Formula  Symmetry  Case  Theory  Remark  Result
Hg2SeTe  P3m1  -  PBEsol  -  volume 31.7 Å^3/atom
Pt10SiGe  P-1  -  PBEsol  doubtful: it relaxed to a cell whose proportions differ from the given one's by over 8%  heat of formation -0.22 eV atom⁻¹
Cd₄SeTe₃  Cmmm  on the lattice of Ca4SeTe3  HSE06  -  theoretical bandgap energy 0.00 eV
CaAg₃Al₂  Cmmm  -  HSE06  without LO-TO splitting  top zone-centre optical mode 366 cm^-1
SrYPt₂  Amm2  -  r2SCAN  -  volume 24.1 Å^3/atom
Hf₃Si  Pm3̄m  -  PBEsol  doubtful  near-Fermi-level density of states (DOS, window half-width ≈ 0.2 eV) 0.837 states/eV per atom
LuScV₂O₈  I4̄m2  -  r²SCAN+D3(BJ)-ATM  -  conduction-band effective mass 1.13 m_0
CoV₂S₆  C2/m  -  rev-vdW-DF2  -  near-Fermi-level density of states (DOS, window half-width ≈ 0.2 eV) 0.497 states/eV per atom; spin polarization near the Fermi level 50.15 %; largest local magnetic moment (spin contribution) 0.443 μB
La₂PtCuC  P4/mmm  on the lattice of La2CoCuC  vdW-DF  -  near-Fermi-level density of states (DOS, window half-width ≈ 0.2 eV) 0.733 states/eV per atom
Cd₂HgZn₃S₆  P3m1  -1% biaxial strain in the (10-10) plane  r2SCAN  -  theoretical lowest direct bandgap 1.290 eV
φ-AgIn₂  -  -3% biaxial strain in the (110) plane  r2SCAN  doubtful  strain energy per atom 5.081 meV per atom
NiTa2O6  C2/m  -  r2SCAN  without LO-TO splitting  top zone-centre optical mode 858 cm^-1